DFT (r2SCAN) run on Al substituting for Ti at the Σ3 (112)[1-10] symmetric tilt grain boundary in rock-salt TiN, Ti substitutional site, 1.2 Å off the boundary plane, 1 solute/0.88 nm² (remark: not checked against measurements) finished: solute segregation energy, referenced to a substitutional site in bulk TiN (negative values favour segregation) = -0.08 eV